Experimentally, AlF3 (R-3c) has a band gap of 11.0 eV (approximate value).
Task: estimate the DD-r2SCANH result for AlF3 (Cmcm).
Answer: calculated band gap E_g 15.07 eV